Computed values

[SevenNet-0 (machine-learned potential)] Co2GeSi in P21, (001) in-plane biaxial strain of -0.5%: energy relative to the unstrained cell = 0.461 meV/atom, mean in-plane stress, positive in tension = -1.282 GPa
[PET-OMAD-S (machine-learned potential)] TlGaSeTe in Fmmm, -1.6% axial strain in the [100] direction: energy relative to the unstrained cell = 1.373 meV/atom, uniaxial stress, positive in tension = -1.028 GPa
[vdW-DF-cx] fluorite ThO2, shear strain of +1.8% between the [001] and [110] directions: energy relative to the unstrained cell = 1.139 meV/atom, shear stress = 1.408 GPa
[MACE-MPA-0 (machine-learned potential)] GeSi6 in R3m, (0001) in-plane biaxial strain of -1%: energy relative to the unstrained cell = 2.522 meV/atom, mean in-plane stress, positive in tension = -1.970 GPa
[PBEsol] Nb2O5 in Pmmn, +1% uniaxial strain along [001]: energy relative to the unstrained cell = 0.920 meV/atom, uniaxial stress, positive in tension = 2.012 GPa
[PET-MAD-S 1.6 (machine-learned potential)] cubic BaTiO3 in Pm-3m, +1% uniaxial strain along [110], other dimensions held: energy relative to the unstrained cell = 1.283 meV/atom, uniaxial stress, positive in tension = 3.188 GPa
[SevenNet-l3i5 (machine-learned potential)] InGaN2 in P-4m2, +4.5% axial strain in the [001] direction: energy relative to the unstrained cell = 9.690 meV/atom, uniaxial stress, positive in tension = 5.306 GPa
[PET-OMat-S (machine-learned potential)] Pt4Ni2Ge3 in Amm2, +0.5% axial strain in the [001] direction (remark: doubtful: it relaxed to a cell whose proportions differ from the given one's by over 8%): energy relative to the unstrained cell = 0.049 meV/atom, uniaxial stress, positive in tension = 0.256 GPa
[PBE] HfMoN2 in P-3m1, (10-10) biaxial strain, ε∥ = +1.6%, ε⊥ = 0: energy relative to the unstrained cell = 12.68 meV/atom, mean in-plane stress, positive in tension = 11.04 GPa
[LDA] InAlN2 in Cm, +1.5% axial strain in the [100] direction: energy relative to the unstrained cell = 1.763 meV/atom, uniaxial stress, positive in tension = 3.275 GPa
[PET-OMat-S (machine-learned potential)] SiO2 in P6222, (0001) biaxial strain, ε∥ = +1.5%, ε⊥ = 0: energy relative to the unstrained cell = 5.433 meV/atom, mean in-plane stress, positive in tension = 4.073 GPa
[Stillinger-Weber (force field)] Cd4Hg2SSe5 in P3m1, +1% uniaxial strain along [0001], other dimensions held: energy relative to the unstrained cell = 0.842 meV/atom, uniaxial stress, positive in tension = 0.996 GPa
[MEAM (force field)] MnFeCo3Ni3 in P-4m2, (001) in-plane biaxial strain of -1%: energy relative to the unstrained cell = 1.873 meV/atom, mean in-plane stress, positive in tension = -2.689 GPa
[r²SCAN] Hf3Zr2O10 in I4/mmm, (001) in-plane biaxial strain of +1.5%: energy relative to the unstrained cell = 9.272 meV/atom, mean in-plane stress, positive in tension = 9.439 GPa
[PET-OMat-S (machine-learned potential)] Co in Fm-3m, +2.4% biaxial strain in the (001) plane, other dimensions held: energy relative to the unstrained cell = 15.31 meV/atom, mean in-plane stress, positive in tension = 8.935 GPa
[WC] cubic AlF3, (001) in-plane biaxial strain of +2%: energy relative to the unstrained cell = 9.306 meV/atom, mean in-plane stress, positive in tension = 6.032 GPa